Calculated properties

- Ti2NiZn [P4mm, No. 99]: r2SCAN meta-GGA n(Ti 3d) per atom summed over filled states 3.0, titanium 3d band centre (filled states only, Fermi level at zero) -1.46 eV, n(Ni 3d) per atom summed over filled states 8.9, nickel 3d band centre (filled states only, Fermi level at zero) -2.13 eV, n(Zn 3d) per atom summed over filled states 9.9, zinc 3d band centre (filled states only, Fermi level at zero) -7.47 eV